TlRb2Ge2Cl7 (space group C2/m)
functional: r²SCAN+rVV10
dNN(Ge–Cl): 2.42 Å
dNN(Rb–Cl): 3.21 Å
dNN(Tl–Cl): 3.59 Å

Co2NaAs3O10 (space group P-1)
functional: r²SCAN+U
me* (13° from a*): 0.42 mₑ
conduction-band effective mass normal to that direction: 0.45 mₑ

AmOF (space group R-3m)
functional: r²SCAN
electron DOS effective mass: 13 mₑ
conduction-band effective DOS at room temperature: 1.1e+21 per cm³
gap to the next-higher conduction band in the same spin channel: 2.11 eV
hole effective mass: 14 mₑ
effective hole mass for density of states calculations: 21 mₑ
effective density of states in the valence band at room temperature: 2.4e+21 per cm³

AuMnTe4 (space group P2/m)
functional: r²SCAN+rVV10
elastic tensor component C11: 43.5 GPa
elastic tensor component C12: 22.3 GPa
elastic tensor component C13: 15.1 GPa
elastic tensor component C22: 105 GPa
elastic tensor component C23: 21.1 GPa
elastic tensor component C33: 45.8 GPa

K2Cd2TeO6 (space group C2/m)
functional: r²SCAN
average atomic basin volume of potassium from Bader analysis: 19.1 Å3
average atomic basin volume of cadmium from Bader analysis: 15.1 Å3
average atomic basin volume of tellurium from Bader analysis: 8.8 Å3
average atomic basin volume of oxygen from Bader analysis: 15.1 Å3

Zn2Mn9O13 (space group P-1)
functional: r²SCAN+U
cell volume per atom: 11.6 Å³/atom

CaHf2WO8 (space group Cmmm)
functional: r²SCAN
SOC-corrected cohesive energy: 6.92 eV/atom

La3Ni2PtZn3 (space group P-62m)
functional: r²SCAN
electron occupation of the 5d subshell per platinum atom: 9.2
Pt 5d-band center vs. EF (occupied states): -3.41 eV
electron occupation of the 3d subshell per zinc atom: 10
Zn 3d-band center vs. EF (occupied states): -7.24 eV

In4Mg3Sc (space group I4/mmm)
functional: r²SCAN
σ_abs/V for a small spherical nanoparticle in water at λ = 400–700 nm: 10 μm²/μm³
σ_abs/V for a small spherical nanoparticle in water at λ = 700–1350 nm: 3.0 μm²/μm³

Zn11CuLa (space group C2/m)
functional: r²SCAN
electron occupation of the 3d subshell per zinc atom: 10
Zn 3d-band center vs. EF (occupied states): -7.63 eV

antiperovskite SnNd3N (space group Pm-3m)
functional: r²SCAN+rVV10
electron occupation of the 5d subshell per neodymium atom: 2.0
Nd 5d-band center vs. EF (occupied states): -2.28 eV
electron occupation of the 5s subshell per tin atom: 1.4
Sn 5s-band center vs. EF (occupied states): -7.66 eV
electron occupation of the 5p subshell per tin atom: 3.0
Sn 5p-band center vs. EF (occupied states): -2.37 eV

Ba4ZrOs3O12 (space group R-3m)
functional: r²SCAN
zz component of the Zr electric-field-gradient tensor in its principal axis system: 1.63 ×10²¹ V/m²
asymmetry parameter of the electric field gradient at Zr: 0.00
magnitude of the Zr quadrupole coupling constant: 6.92 MHz
highest zero-field quadrupole resonance frequency of the Zr nuclei: 2.08 MHz

MgAg4O6 (space group R-3m)
functional: r²SCAN
effective hole mass parallel to the ab plane: 2.0 mₑ
mh* along c: 5.6 mₑ

Ag2Sr3Sb3 (space group Cmcm)
functional: r²SCAN+rVV10
mean interband ε″ (800–2500 nm): 9.3

AuCuTe2 (space group I-42d)
functional: r²SCAN+rVV10
E_form: 0.02 eV/atom

ScPbAgF6 (space group P-31c)
functional: r²SCAN
electron band mass: 0.81 mₑ

NaGa4 (space group I4/mmm)
functional: r²SCAN
remark: metallic, and in good metals electrons carry most of the heat
carrier thermal conductivity at room temperature according to the Wiedemann–Franz law: 54 W/m·K
K/μ: 1.98
longitudinal sound velocity: 4.11 km/s
transverse wave speed cT: 2.26 km/s
Debye-averaged speed of sound: 2.52 km/s
ΘD: 278 K
minimum phonon thermal conductivity: 0.66 W/m·K

Ga2Mg3Ba2 (space group C2/m)
functional: r²SCAN
magnitude of the Ga quadrupole coupling constant: 15.7 MHz
highest zero-field quadrupole resonance frequency of the Ga nuclei: 7.87 MHz

Zn11HfMg (space group C2/m)
functional: r²SCAN
E_form: -0.08 eV/atom

Cr3Ti4P6O24 (space group P-1)
functional: HSE06
maximum absolute local magnetic moment on Cr (atomic-sphere integration): 3.19 Bohr magnetons
maximum absolute local magnetic moment on Ti (atomic-sphere integration): 0.69 Bohr magnetons

Na2InO2F (space group Pmmn)
functional: r²SCAN
zz component of the In electric-field-gradient tensor in its principal axis system: 12.1 ×10²¹ V/m²
asymmetry parameter of the electric field gradient at In: 0.56
magnitude of the In quadrupole coupling constant: 225 MHz
highest zero-field quadrupole resonance frequency of the In nuclei: 36.5 MHz
zz component of the F electric-field-gradient tensor in its principal axis system: 0.30 ×10²¹ V/m²
asymmetry parameter of the electric field gradient at F: 0.50

ReAg2Cl6 (space group R-3)
functional: HSE06
calculated smallest valence-to-conduction band separation at the same k-point: 2.69 eV

Ga2Co2Ba (space group Fddd)
functional: r²SCAN
shear modulus μ: 20.2 GPa
Young's modulus: 54.2 GPa
Poisson's ratio: 0.34
mass density: 6.51 g/cm3
K: 51.7 GPa
universal anisotropic index: 1.3

PbB4O7 (space group Pmn2_1)
functional: r²SCAN
electron occupation of the 2p subshell per oxygen atom: 4.9
O 2p-band center vs. VBM (occupied states): -4.06 eV

Ag5Ba (space group P6/mmm)
functional: r²SCAN
average Bader charge of Ba: 1.30 e
average Bader charge of Ag: -0.26 e

NaAmGeO4 (space group Pnma)
functional: r²SCAN
dNN(Ge–O): 1.74 Å
dNN(Am–O): 2.26 Å
dNN(Na–O): 2.41 Å

natisite-type TiLi2SiO5
functional: r²SCAN
zz component of the Li electric-field-gradient tensor in its principal axis system: 0.23 ×10²¹ V/m²
asymmetry parameter of the electric field gradient at Li: 0.19
magnitude of the Li quadrupole coupling constant: 0.219 MHz
highest zero-field quadrupole resonance frequency of the Li nuclei: 0.110 MHz
zz component of the Ti electric-field-gradient tensor in its principal axis system: 1.75 ×10²¹ V/m²
asymmetry parameter of the electric field gradient at Ti: 0.00

Kurrol's salt KPO3
functional: r²SCAN
average atomic basin volume of potassium from Bader analysis: 20.2 Å3
average atomic basin volume of phosphorus from Bader analysis: 3.0 Å3
average atomic basin volume of oxygen from Bader analysis: 17.9 Å3

Bi2AuPd2 (space group Immm)
functional: r²SCAN
resistivity–mean free path product along the worst axis: 21.2 ×10⁻¹⁶ Ω m²

SnAlZnSc (space group Pmmm)
functional: r²SCAN
E_form: -0.36 eV/atom

GaLaSe2 (space group Pmc2_1)
functional: r²SCAN+rVV10
elastic tensor component C11: 99.3 GPa
elastic tensor component C12: 41.4 GPa
elastic tensor component C13: 46.2 GPa
elastic tensor component C22: 142 GPa
elastic tensor component C23: 39.6 GPa
elastic tensor component C33: 96.5 GPa

TiPb2F8 (space group C2/m)
functional: r²SCAN
average Bader charge of Pb: 1.66 e
average Bader charge of Ti: 2.55 e
average Bader charge of F: -0.73 e